1. a single Mn adatom on Cu(110) under 3% of biaxial compression: transition-state theory on PBEsol with r2SCAN+rVV10's prefactor (remark: not checked against measurements; the prefactor is assumed, and may be tenfold off; only a scale, as the barrier is under 3 kT) single-path rate of place exchange between adatom and surface atom at 400 °C 1.6e+11 s⁻¹